We ran transition-state theory on rev-vdW-DF2//r2SCAN+rVV10 on bis(ethylcyclopentadienyl)ruthenium adsorbed on a full inhibitor layer of benzotriazole (bound by benzotriazole + NH2* → C6H4N3* + NH3; 3.4 per nm²), less one molecule per cell, on amorphous Si$_3$N$_4$ surface with 4.3 NH$_2$ nm⁻² and 4.3 NH nm⁻² (supercell area of 1.16 nm²) (remark: not checked against measurements; one patch of a glass that a learned potential made; the slab has a lower form; with estimated vibrations) and found that its E$_a$(molecular desorption, 250 °C) in the Arrhenius rate law is 0.83 eV, its log10(k$_{des}$/s⁻¹) for molecular desorption at 150 °C is 8.3, its log10(k$_{des}$/s⁻¹) for molecular desorption at 250 °C is 10.3 and its log10(k$_{des}$/s⁻¹) for molecular desorption at 350 °C is 11.5.
We ran transition-state theory on r2SCAN+rVV10 on SnCl4 adsorbed on OH-terminated amorphous SiO$_2$ (4.1 OH nm⁻²) (supercell area of 1.45 nm²) (remark: not checked against measurements; one patch of a glass that a learned potential made; the slab has a lower form) and found that its E$_a$(molecular desorption, 250 °C) in the Arrhenius rate law is 0.59 eV, its log10 of the attempt frequency for molecular desorption in s⁻¹ at 250 °C is 16.2, its log10(k$_{des}$/s⁻¹) for molecular desorption at 150 °C is 9.2, its log10(k$_{des}$/s⁻¹) for molecular desorption at 250 °C is 10.5, its log10(k$_{des}$/s⁻¹) for molecular desorption at 350 °C is 11.4 and its log10(k$_{des}$/s⁻¹) for molecular desorption at 450 °C is 12.1.
When (cyclopentadienyl)tris(dimethylamido)hafnium adsorbed on a full inhibitor layer of trimethoxy(phenyl)silane (bound by SiPh(OMe)3 → SiC9H13O3* + ½ H2; 1.3 per nm²) on bare W(110) (1.48 nm² cell) is calculated with transition-state theory on optB88-vdW//r2SCAN+rVV10 (remark: not checked against measurements; with estimated vibrations), the E$_a$(molecular desorption, 250 °C) in the Arrhenius rate law is 1.30 eV, the log10(k$_{des}$/s⁻¹) for molecular desorption at 150 °C is 3.6, the log10(k$_{des}$/s⁻¹) for molecular desorption at 250 °C is 6.6 and the log10(k$_{des}$/s⁻¹) for molecular desorption at 350 °C is 8.6.
We ran transition-state theory on rev-vdW-DF2//r2SCAN+rVV10 on (cyclopentadienyl)tris(dimethylamido)hafnium adsorbed on a full inhibitor layer of trimethoxy(propyl)silane (bound by Si(nPr)(OMe)3 → SiC6H15O3* + ½ H2; 1.9 per nm²), less one molecule per cell, on bare (0001) face of ruthenium (supercell area of 1.57 nm²) (remark: not checked against measurements; with estimated vibrations) and found that its E$_a$(molecular desorption, 250 °C) in the Arrhenius rate law is 1.81 eV, its log10(k$_{des}$/s⁻¹) for molecular desorption at 150 °C is 2.3, its log10(k$_{des}$/s⁻¹) for molecular desorption at 250 °C is 6.4 and its log10(k$_{des}$/s⁻¹) for molecular desorption at 350 °C is 9.2.
We ran transition-state theory on r2SCAN+rVV10 on bis(ethylcyclopentadienyl)ruthenium adsorbed on a full inhibitor layer of acetylacetone (enol) (bound by Hacac + OH* → C5H7O2* + H2O; 3.6 per nm²), less one molecule per cell, on OH-terminated amorphous Al$_2$O$_3$ (7.2 OH nm⁻²) (supercell area of 1.11 nm²) (remark: not checked against measurements; one patch of a glass that a learned potential made; the slab has a lower form; with estimated vibrations) and found that its E$_a$(molecular desorption, 250 °C) in the Arrhenius rate law is 0.64 eV, its log10 of the attempt frequency for molecular desorption in s⁻¹ at 250 °C is 18.2, its log10(k$_{des}$/s⁻¹) for molecular desorption at 150 °C is 10.5, its log10(k$_{des}$/s⁻¹) for molecular desorption at 250 °C is 12.0 and its log10(k$_{des}$/s⁻¹) for molecular desorption at 350 °C is 13.0.